heavily doped ZnSe (F-43m) with 1.56% substitution of Se by I ([I] = 3.4×10²⁰ cm⁻³) (periodic array of neutral dopants, at the undoped r2SCAN lattice, no spin-orbit coupling) was studied in r2SCAN (remark: not checked against measurements), where its dopant scattering potential for electrons (rms matrix element times cell volume, between states 0.48 Å⁻¹ apart and 0.94 eV from the band edge) equals 26 eV Å³.
rutile TiO2 with 1 Zn for Ti and 2 F for O in 16 formula units (lowest arrangement found, stress-free, space group C2/m, the ideal rutile cell's axes a ≤ b) was studied in r²SCAN+rVV10 (remark: this method missed its lab check; functionals disagree on whether it's polar; undoped rutile TiO2 comes out much too soft), where its soft-mode frequency along a equals 30 cm-1, its soft-mode frequency along b equals 30 cm-1, its soft-mode frequency along c equals 30 cm-1, its soft-mode share of the ionic permittivity along a equals 0.15, its soft-mode share of the ionic permittivity along b equals 0.15 and its soft-mode share of the ionic permittivity along c equals 0.78.
A hafnium atom occupying a gallium lattice site in ordered Ga<sub>0.25</sub>Al<sub>0.75</sub>P in P-43m, no. 215 (an ordered alloy) was studied in r²SCAN with HSE06 band edges + a polaron self-interaction correction (remark: such peaks were too low in GaN; this method missed its lab check on levels), where its emission peak if radiative (hole capture at charge 0) equals 1.75 eV.
The O atom (of those within 4 Å) whose 1s level changes most at an O vacancy (charge +2) in amorphous ternary oxide containing indium and zinc in a mole ratio of 1 to 3 was studied in r²SCAN with half a core hole (remark: such values missed their lab check; a learned potential made the glass; some sites include a lasting rearrangement of the glass), where its onset of the O K-edge absorption (where the cross-section reaches 0.25 Mb, with 1 eV broadening, calibrated to ZnO's measured peak, mean over the 8 sites where it's bonded to 4 Zn) equals 531.39 eV, its centroid of the O K-edge absorption (over 528 to 548 eV, with 1 eV broadening, calibrated to ZnO's measured peak, mean over 34 sites) equals 538.57 eV, its centroid of the O K-edge absorption (over 528 to 548 eV, with 1 eV broadening, calibrated to ZnO's measured peak, lowest of 34 sites) equals 537.48 eV, its centroid of the O K-edge absorption (over 528 to 548 eV, with 1 eV broadening, calibrated to ZnO's measured peak, highest of 34 sites) equals 539.25 eV, its scatter (1σ) of the centroid of the O K-edge absorption (over 34 sites) equals 0.36 eV and its centroid of the O K-edge absorption (over 528 to 548 eV, with 1 eV broadening, calibrated to ZnO's measured peak, mean over the 8 sites where it's bonded to 2 In and 2 Zn) equals 538.33 eV.
A Ga atom (bonded to 6 O; to 5 O without the defect; 3.01 Å from the defect) at an O vacancy holding one H (charge +1; as H on metal; the missing O was bonded to 1 In and 2 Ga; nearest metals Ga at 1.8 Å, Ga at 1.9 Å, In at 2.1 Å, Ga at 3.0 Å and Ga at 3.3 Å) in amorphous In-Ga oxide (In:Ga = 1:2) was studied in r2SCAN (remark: not checked against measurements; a learned potential made the glass; without the cell's charged background, about 0.2 eV higher per unit of positive charge; with the core hole its sign may differ), where its initial-state Ga 1s binding-energy shift (relative to its element's mean in the defect-free film) equals -0.17 eV and its initial-state Ga 1s binding-energy shift (relative to the same atom without the defect) equals -0.19 eV.
Within HSE06, interstitial zinc near the interface between amorphous SiO<sub>2</sub> and amorphous InGaZnO<sub>4</sub> in model 2 (0.0 Å into the amorphous InGaZnO4 from interface 1, bonded to 4 O at charge +2) (remark: one site in one model; the defect moves or rebonds away from this site) is found to have a net spin moment (charge state +2) of 0.00 μB, a length of the Zn atom's shortest bond, to O (charge state +2) of 1.905 Å and an intrinsic atomic orbital (IAO) charge of the Zn atom (charge state +2) of 1.51 e.
Within HSE06 + transition-state theory with a kT/h prefactor, a Si dangling bond (backed by two Si and one Ge, a model of the Pb1 centre) near the interface of SiO2 on Si0.5Ge0.5(001) strained to Si (1.0 Å into the Si0.5Ge0.5 from interface 1, total charge 0, reaction: Si• + HCl → Si-Cl + H) (remark: one path at one site in one model; a route with other bond changes is lower; not checked against measurements) is found to have a log10 of the zero-point-corrected forward rate per second (at 125 °C) of -6.1, a log10 of the zero-point-corrected forward rate per second (at 400 °C) of 1.9, a log10 of the zero-point-corrected reverse rate per second (at 125 °C) of 7.8 and a log10 of the zero-point-corrected reverse rate per second (at 400 °C) of 10.1.
Ni at the Σ17 (410)[001] symmetric tilt grain boundary in fcc Cu (substituting for Cu, 3.79 solute atoms per nm²) was studied in r2SCAN (remark: the solute's site lies off the boundary plane), where its shortest Ni-Cu distance equals 2.46 Å, its Bader charge of the Ni solute equals -0.07 e and its expansion normal to the boundary, relative to the clean one equals -0.04 Å.
The band of the bend of OH bonded to Si (the lower in wavenumber of 2 such; 4 modes per cell) at the reacting site before the step O-H* + SiMe3Cl → O-SiMe3* + HCl on amorphous SiO<sub>2</sub> slab bearing 4.1 OH per square nanometer of surface (1.5 nm² cell) was studied in rev-vdW-DF2 (remark: such values missed their lab check in r2SCAN+rVV10; one small patch, and a learned potential made the glass), where its harmonic wavenumber (intensity-weighted mean) equals 857 cm-1.
SiH<sub>3</sub>CH<sub>3</sub>* dissociation into SiH<sub>2</sub>CH<sub>3</sub>* and H* on Si-terminated TaSi<sub>2</sub>(10-12) with 9.2 preadsorbed Cl atoms per nm² (1.53 nm² cell) was studied in r²SCAN+rVV10//rev-vdW-DF2 (remark: the same calculation in rev-vdW-DF2 missed its lab check on clean surfaces' barriers; the layer has a lower arrangement that the search missed; the surface itself rearranges; the layer rearranges into a higher form than its reference, and a lower one may exist; may include a further rebuilding of the surface; the layer is metastable), where its energy of the transition state relative to the gas-phase reactant equals 0.75 eV and its energy of the transition state less that on the clean surface, both relative to the gas equals 1.59 eV.
Within rev-vdW-DF2, the reaction CoCp(CO)2* → CoCp(CO)* + CO* on Si-terminated CoSi2(111) precovered with 6.1 I per nm² (1.49 nm² cell) (remark: this method missed its lab check on clean surfaces' barriers; the layer rearranges into a higher form than its reference, and a lower one may exist; the search may have missed a lower arrangement of the layer) is found to have an activation barrier from the adsorbed reactant of 1.33 eV and an energy of the transition state relative to the gas-phase reactant of 0.81 eV.
The band of the Si-H stretch of SiH2 bonded to C and Ge (2 modes per cell) at the reacting site after the step SiH3CH3(g) → SiH2CH3* + H* (at two bonded surface atoms (bare Ge and bare Ge)) on otherwise H-covered Si(110) (1.3 nm² cell) was studied in PBEsol (remark: the product may have lower forms), where its harmonic wavenumber (intensity-weighted mean) equals 2134 cm-1.